First-principles data

Cu₂ZnSiSSe₃ (P1)
functional: r²SCAN
average volume per atom: 20 Å3/atom

Cr₃Ge (Fm-3m)
functional: vdW-DF-cx
remark: doubtful: it includes the strain energy of another functional's geometry
formation energy per atom: 0.1 eV/atom

B₅AlN₄P₂ (R3)
functional: RPA@r2SCAN
formation energy per atom: -0.6 eV/atom

Sc₂CoAlO₆ (R3)
functional: GGA-PBEsol
effective mass of electrons: 3.94 m0

Ga₄NPAs₂ (Pmm2)
functional: PET-OMAD-S (machine-learned potential)
total energy with respect to the P-4m2-ordered phase: -5.753 meV/atom

W₂MoSe₆ (P-6m2), -0.75% (0001) biaxial strain
functional: evGW0@r2SCAN
computed bandgap energy: 1.5 eV

Ba₄ZnAg₂Al (Cm)
functional: GGA-PBEsol
DOS near EF (about ±0.4 eV): 0.918 states/eV per atom
ΔE relative to the Pmm2 ordered structure (50% unlike pairs): 1.626 meV/atom

AuCo₂InSn₄ (P-3m1)
functional: SOGGA
remark: doubtful: it includes the strain energy of another functional's geometry
formation energy per atom: -0.1 eV/atom